Calculated properties

Na2GeBr4 in Cmmm / HISS / calculated energy gap 3.90 eV
intermetallic RePd₈ in No. 139 / optB86b-vdW+SOC / calculated energy gap 0.00 eV
Ge₂Pd₃Pt₃Si in No. 38 / HSE06 hybrid DFT / calculated energy gap 0.00 eV
CsNa₂S₃SbSe in No. 8 / SOGGA11 / calculated energy gap 2.73 eV